Q: What does r2SCAN give for alpha-gadolinium sesquisulfide?
A: The elastic shear modulus is 40 GPa and the tensile modulus is 103 GPa.